When an O atom (bonded to 3 In and 1 Zn at 2.05 to 2.15 Å) in amorphous InGaZnO₄ cooled from the melt at 3 K/ps (no defects, quench #8) is calculated with r2SCAN (remark: such values missed their lab check; a learned potential made the glass), the quadrupole coupling C_Q of ¹⁷O is -2.74 MHz and the field-gradient asymmetry η is 0.79.